Calculated properties

AgTi2 in Fmmm, No. 69 was studied in HSE06, where its computed electronic band gap equals 0.00 eV.

C4NiSc2 in Ibam, No. 72 was studied in PBEsol, where its computed electronic band gap equals 0.00 eV.

C2N2 in Pbca, No. 61 (at a pressure of 0.5 GPa) was studied in RS-DDH, where its computed electronic band gap equals 8.30 eV.

KGdTe2 in R-3m (+0.5% uniaxial strain along [1-100]) was studied in r²SCAN, where its computed electronic band gap equals 1.30 eV.

Within HSE03, C26H12Br4GaS14 in P21/m, No. 11 ((001)-plane biaxial strain: -0.8%) is found to have a computed electronic band gap of 0.00 eV.

Within PBEsol, AlBi2O6Ru in R-3, No. 148 ((0001)-plane biaxial strain: +1%) is found to have a computed electronic band gap of 0.00 eV.

O8Si2SnZr in I-4, No. 82 ((001)-plane biaxial strain: +3%) was studied in MS-B86bl, where its computed electronic band gap equals 2.87 eV.

Within HISS, B4Ga2N5P in P3m1, No. 156 is found to have a computed electronic band gap of 0.00 eV.

Within HSE06, Al4Co2NiRu in P4/mmm, No. 123 ((100)-plane biaxial strain: +2.4%) is found to have a computed electronic band gap of 0.00 eV.

Al4Mn3Ni in C2/m, No. 12 was studied in r²SCAN, where its computed electronic band gap equals 0.00 eV.

Cd2K2SrTe4 in C2/m, No. 12 ((010)-plane biaxial strain: -2.4%) was studied in PBEsol, where its computed electronic band gap equals 1.09 eV.

Within HSE06+D3(BJ), C16H10ZnN4S4 in C2 is found to have a computed electronic band gap of 3.60 eV.